| compound | space group | functional | result |
|---|---|---|---|
| ScMgAgGa | #216 | r2SCAN | stiffness matrix element C11 104 GPa; stiffness matrix element C12 66.1 GPa; stiffness matrix element C44 58.4 GPa |
| AuAlTe2 | #9 | r2SCAN+rVV10 | mean Bader charge on gold atoms -0.45 e; mean Bader charge on aluminum atoms 2.01 e; mean Bader charge on tellurium atoms -0.78 e |
| Ni9Ge2Si | #123 | r2SCAN | g(E_F) 0.49 per eV per atom |
| Y2ScCrS6 | #14 | r2SCAN | valence-band hole effective mass at an angle of 4° to the reciprocal axis c* 0.32 m₀; m* of holes at 4° from the a-axis 2.0 m₀; hole effective mass along [010] 3.2 m₀ |
| TlCeCu2F8 | #97 | r2SCAN+U | E_form -2.72 eV/atom |
| Tl3Y2BiS6 | #12 | r2SCAN+rVV10 | conduction-band effective mass at 2° from [10−1] 0.21 m₀; electron effective mass perpendicular to that direction 0.40 m₀ |
| Ho3(SeO3)4F | P63mc | r2SCAN | electron occupation of the 5d subshell per holmium atom 1.1; barycentre of the filled part of the Ho 5d band referenced to the valence band edge E_v -3.47 eV; electron occupation of the 4p subshell per selenium atom 2.1; barycentre of the filled part of the Se 4p band referenced to the valence band edge E_v -4.67 eV; electron occupation of the 2p subshell per oxygen atom 4.9; barycentre of the filled part of the O 2p band referenced to the valence band edge E_v -2.48 eV |
| CaCd2ZnO4 | P2/m | r2SCAN | shortest Zn–O bond length 2.06 Å; shortest Cd–O bond length 2.28 Å; shortest Ca–O bond length 2.30 Å |
| MgTeO3·6H2O | #146 | r2SCAN+rVV10 | hole eff. mass (c direction) 2.1 m₀ |
| ScF3 | R-3c | r2SCAN with spin–orbit coupling | valence-band spin splitting 0.00 meV; spin-splitting parameter α of the valence band 0.00 eV Å; conduction-electron spin splitting 0.00 meV; spin-splitting parameter α of the conduction band 0.00 eV Å |
| Li4NiGeO6 | #5 | r2SCAN+U | average Bader volume per Li atom 2.8 Å3; average Bader volume per Ni atom 6.6 Å3; average Bader volume per Ge atom 6.0 Å3; average Bader volume per O atom 12.3 Å3 |
| BaMgPt2Al | #119 | r2SCAN | shortest Mg–Pt bond length 2.61 Å; shortest Pt–Al bond length 2.61 Å; shortest Ba–Pt bond length 3.38 Å |